crystal  space group  functional  magnetisation μ_0M computed with the r²SCAN functional [T]
Mn4 N3  P4/mmm  DFT-r2SCAN  0.08
La2Mn2O3Se2  I4/mmm  DFT-r2SCAN  0.00